DFT results

## ordered Ta0.2Nb0.8N [P-6m2]
HSE results
calculated Eg: 0.00 eV

## GaAl3P2Sb2 [R3m], +3.6% [11-20]/[1-100] shear strain
GGA-PBEsol results
remark: doubtful: differences from other cells or methods may come from unequal k-meshes, smearings or other settings
minimum optical phonon frequency ω_min at the Γ point (imaginary modes negative): 39.98 cm⁻¹

## Ga6N2P3As [P3m1], ε_biax = +1% in the (0001) plane
MACE-MPA-0 (machine-learned potential) results
volume per atom: 18.3 Å³/atom

## zinc blende BeS, ε_biax = -0.5% in the (111) plane
r²SCAN results
ΔE vs. the undeformed cell: 0.593 meV/atom
mean in-plane stress σ∥ (positive = tensile): -1.204 GPa

## Co3RuAl2 [P4mm]
GGA-PBEsol results
volume per atom: 11.8 Å³/atom

## ZrTeSeCl2 [Cm]
rVV10 results
D(E) averaged from about 0.4 eV below to about 0.4 eV above EF: 0.142 states/eV per atom
highest Γ-point phonon frequency of the simulation cell: 270.6 cm⁻¹
E_mix (ref. ZrSe2Cl2 and ZrTe2Cl2, both C2/m): -0.498 meV/atom

## Y6CoO12 [R-3], constrained to the Sc6CoO12 lattice
r²SCAN results
average nearest-neighbor distance ⟨dNN⟩: 1.973 angstrom
average distance from the Y site to its 7 nearest neighbors: 2.188 angstrom

## Pb3CdSe3Te [R3m]
HSE results
cell length a: 4.338 angstrom
cell length c: 42.50 angstrom
D_calc: 7.903 g/cm³
average nearest-neighbor distance ⟨dNN⟩: 3.030 angstrom